{"formula": "MoW₂", "sg": "#65", "xc": "MACE-MPA-0 (machine-learned potential)", "lowest optical-branch frequency at the BZ center (negative for an imaginary mode) [cm-1]": 121.1}
{"formula": "C₃GeSnTa₃", "sg": "#38", "xc": "r2SCAN", "lowest optical-branch frequency at the BZ center (negative for an imaginary mode) [cm-1]": 76.16}
{"formula": "AgCNO", "sg": "#11", "xc": "HSE06+D3", "lowest optical-branch frequency at the BZ center (negative for an imaginary mode) [cm-1]": 38.32}
{"formula": "BiSbTe3", "sg": "P21/m", "xc": "HSE06", "lowest optical-branch frequency at the BZ center (negative for an imaginary mode) [cm-1]": 26.85}
{"formula": "PSeSn", "sg": "#71", "xc": "r2SCAN", "lowest optical-branch frequency at the BZ center (negative for an imaginary mode) [cm-1]": -73.01}
{"formula": "AuPS₂", "sg": "#6", "case": "-1% (100) biaxial strain", "xc": "vdW-DF2", "lowest optical-branch frequency at the BZ center (negative for an imaginary mode) [cm-1]": 88.02}
{"formula": "Br₅K₃Na₂", "sg": "#12", "case": "same cell size and shape as Na₂Tl₃Br₅", "xc": "PBEsol", "lowest optical-branch frequency at the BZ center (negative for an imaginary mode) [cm-1]": 40.91, "mean high-frequency relative permittivity": 2.744, "mean long-wavelength refractive index": 1.656}
{"formula": "Mo₂Te₆Ti", "sg": "#148", "case": "same cell size and shape as Hf₂TiTe₆", "xc": "r2SCAN+rVV10", "lowest optical-branch frequency at the BZ center (negative for an imaginary mode) [cm-1]": -52.07}
{"formula": "AuBiRb₂", "sg": "#63", "xc": "PBEsol", "lowest optical-branch frequency at the BZ center (negative for an imaginary mode) [cm-1]": 22.79}
{"formula": "AlB₂GaP₄", "sg": "#38", "xc": "PBEsol", "lowest optical-branch frequency at the BZ center (negative for an imaginary mode) [cm-1]": 99.82}
{"formula": "BrCl₂K", "sg": "#166", "xc": "PBEsol", "lowest optical-branch frequency at the BZ center (negative for an imaginary mode) [cm-1]": 55.58, "mean high-frequency relative permittivity": 3.435, "mean long-wavelength refractive index": 1.853, "optical anisotropy Δn (ne − no)": 0.619}
{"formula": "YSc2AlN4", "sg": "R-3m", "case": "+0.8% biaxial strain in the (10-10) plane", "xc": "PBEsol", "lowest optical-branch frequency at the BZ center (negative for an imaginary mode) [cm-1]": 131.7}
{"formula": "Pb₄S₅Sn", "sg": "#166", "xc": "PBEsol", "lowest optical-branch frequency at the BZ center (negative for an imaginary mode) [cm-1]": 33.44}
{"formula": "Au₂Ca₂F₂SeTe", "sg": "#99", "xc": "HSE06", "lowest optical-branch frequency at the BZ center (negative for an imaginary mode) [cm-1]": -56.63}
{"formula": "Cu₂SnTe₃", "sg": "#44", "case": "+2% (010) biaxial strain", "xc": "PBEsol", "lowest optical-branch frequency at the BZ center (negative for an imaginary mode) [cm-1]": 46.92}
{"formula": "β-cristobalite O₂Si", "sg": "#122", "case": "+4.5% (110) biaxial strain", "xc": "MACE-MPA-0 (machine-learned potential)", "lowest optical-branch frequency at the BZ center (negative for an imaginary mode) [cm-1]": 71.70}
{"formula": "WOBr3", "sg": "C2/m", "case": "+2% uniaxial strain along [100]", "xc": "rVV10", "lowest optical-branch frequency at the BZ center (negative for an imaginary mode) [cm-1]": 30.31}
{"formula": "Ca₃O₄Zn", "sg": "#6", "xc": "rigid-ion Morse (force field)", "lowest optical-branch frequency at the BZ center (negative for an imaginary mode) [cm-1]": 32.87}
{"formula": "NaCsTa2S4", "sg": "P-3m1", "xc": "PET-MAD-S 1.6 (machine-learned potential)", "lowest optical-branch frequency at the BZ center (negative for an imaginary mode) [cm-1]": 39.86}
{"formula": "Sr2ScTaO6", "sg": "P4/mmm", "xc": "SevenNet-0 (machine-learned potential)", "lowest optical-branch frequency at the BZ center (negative for an imaginary mode) [cm-1]": -136.1}
{"formula": "AgCl₅Li₄", "sg": "#160", "case": "ε_[1-100] = +2%, uniaxial", "xc": "PBEsol", "lowest optical-branch frequency at the BZ center (negative for an imaginary mode) [cm-1]": 20.75, "mean high-frequency relative permittivity": 2.802, "mean long-wavelength refractive index": 1.674}
{"formula": "half-Heusler AsIrTi", "case": "under 8 GPa", "xc": "PET-OMAD-S (machine-learned potential)", "lowest optical-branch frequency at the BZ center (negative for an imaginary mode) [cm-1]": 203.1}
{"formula": "RbScTe2", "sg": "R-3m", "case": "+1% uniaxial strain along [1-100]", "xc": "r2SCAN", "lowest optical-branch frequency at the BZ center (negative for an imaginary mode) [cm-1]": 67.26, "mean high-frequency relative permittivity": 6.858, "mean long-wavelength refractive index": 2.619}
{"formula": "Au2PdInSb", "sg": "P3m1", "xc": "HSE06", "lowest optical-branch frequency at the BZ center (negative for an imaginary mode) [cm-1]": 69.26}